clean Cu(111), reaction Ru(dmpd)2 → C14H21Ru* + H* (by C-H scission; Ru(dmpd)2 = bis(2,4-dimethylpentadienyl)ruthenium) at a full inhibitor layer of butanethiol (bound by BuSH → C4H9S* + ½ H2; 6.1 per nm²), supercell area 1.48 nm², p_gas = 10 Pa / transition-state theory on r2SCAN+rVV10 (remark: not checked against measurements; a surface atom is drawn up, over an unknown barrier; from a constrained structure, not a true saddle; with estimated vibrations) / log10(ν / s⁻¹) of the reaction out of the adsorbed state at 250 °C 14.4 / log10(k/s⁻¹) from the adsorbed state at 250 °C -34.8
clean W(110), reaction [C5H14NSi]* + Al(iBu)3 → iBu* + [C5H14NSi]Al(iBu)2* (Al(iBu)3 = triisobutylaluminium) at a full inhibitor layer of (dimethylamino)trimethylsilane (bound by SiMe3(NMe2) → SiC5H14N* + ½ H2; 2.0 per nm²), supercell area 1.48 nm², p_gas = 10 Pa / transition-state theory on r2SCAN+rVV10 (remark: not checked against measurements; with estimated vibrations) / log10(ν / s⁻¹) of the reaction out of the adsorbed state at 250 °C 11.8 / log10(k/s⁻¹) from the adsorbed state at 250 °C -13.2
clean TiN (100) facet, reaction Mo(cht)(CO)3 → C10H7MoO3* + H* (by C-H scission, on the surface's metal atoms; Mo(cht)(CO)3 = tricarbonyl(cycloheptatriene)molybdenum) at a full inhibitor layer of acetylacetone (enol) (bound by Hacac → C5H7O2* + ½ H2; 3.4 per nm²), less one molecule per cell,, supercell area 1.78 nm², p_gas = 10 Pa / transition-state theory on r2SCAN+rVV10 (remark: not checked against measurements; an unconfirmed saddle; with estimated vibrations) / log10(ν / s⁻¹) of the reaction out of the adsorbed state at 250 °C 13.1 / log10(k/s⁻¹) from the adsorbed state at 250 °C -10.4
OH-terminated amorphous HfO2 (6.7 OH nm⁻²), reaction HfCl4 → HfCl3* + Cl* at a full inhibitor layer of butyltrihydroxysilane (bound by Si(nBu)(OH)3 + OH* → SiC4H11O3* + H2O; 4.2 per nm²), supercell area 1.19 nm², p_gas = 10 Pa / transition-state theory on r2SCAN+rVV10 (remark: not checked against measurements; a lower path may exist; from a constrained structure, not a true saddle; one patch of a glass that a learned potential made; the reference layer relaxed to a lower form; the top is only an upper limit; the top may be a constrained point on the way into the layer; with estimated vibrations) / log10(ν / s⁻¹) of the reaction out of the adsorbed state at 250 °C 11.4 / log10(k/s⁻¹) from the adsorbed state at 250 °C 3.3
bare Ru(0001), reaction Ir(MeCp)(chd) → Ir(MeCp)* + chd* (Ir(MeCp)(chd) = (1,3-cyclohexadiene)(methylcyclopentadienyl)iridium), 1.01 nm² cell, gas at 10 Pa / transition-state theory on r2SCAN+rVV10 (remark: this method missed its lab check on sticking probabilities; crowded by its periodic images; the adsorbed molecule has a nearly broken bond; the saddle covers only part of the step; with estimated vibrations) / log10(ν / s⁻¹) of the reaction out of the adsorbed state at 250 °C 14.2 / log10(k/s⁻¹) from the adsorbed state at 250 °C -1.5
clean Mo(110), reaction ZnEt2 → ZnEt* + Et* (ZnEt2 = diethylzinc) at a full inhibitor layer of butanethiol (bound by BuSH → C4H9S* + ½ H2; 5.9 per nm²), less one molecule per cell,, supercell area 1.54 nm², p_gas = 10 Pa / transition-state theory on r2SCAN+rVV10 (remark: not checked against measurements; from a constrained structure, not a true saddle; the top may be a constrained point on the way into the layer; with estimated vibrations) / log10(ν / s⁻¹) of the reaction out of the adsorbed state at 250 °C 12.7 / log10(k/s⁻¹) from the adsorbed state at 250 °C 11.0
OH-terminated amorphous SiO2 (4.1 OH nm⁻²), reaction CoCp(CO)2 → Co(C5H5)(CO)* + CO (CoCp(CO)2 = dicarbonyl(cyclopentadienyl)cobalt) at a full inhibitor layer of bis(dimethylamino)dimethylsilane (bound by SiMe2(NMe2)2 + H* → SiC4H12N* + C2H7N; 2.1 per nm²), supercell area 1.45 nm², p_gas = 10 Pa / transition-state theory on r2SCAN+rVV10 (remark: not checked against measurements; its electronic state is in doubt; one patch of a glass that a learned potential made; the slab has a lower form; with estimated vibrations) / log10(ν / s⁻¹) of the reaction out of the adsorbed state at 250 °C 13.1 / log10(k/s⁻¹) from the adsorbed state at 250 °C -7.9
clean Co(0001), reaction [C2H3O2]* + CoCp2 → C5H5* + [C2H3O2]Co(C5H5)* (CoCp2 = bis(cyclopentadienyl)cobalt) at a full inhibitor layer of acetic acid (bound by AcOH → C2H3O2* + ½ H2; 6.8 per nm²), supercell area 1.47 nm², p_gas = 10 Pa / transition-state theory on r2SCAN+rVV10 (remark: not checked against measurements; a structure isn't fully relaxed; from a constrained structure, not a true saddle; with estimated vibrations) / log10(ν / s⁻¹) of the reaction out of the adsorbed state at 250 °C 11.2 / log10(k/s⁻¹) from the adsorbed state at 250 °C -23.5